crystal & space group & case & functional & result \\
\hline
Sb2SeTe2 & - & sheet, two layers, parallel, Se over Sb & HSE06 & calculated E$_g$^dir 0.687 eV \\
AlBN2 & P3m1 & - & PBEsol & average volume per atom 8.2 A^3/atom \\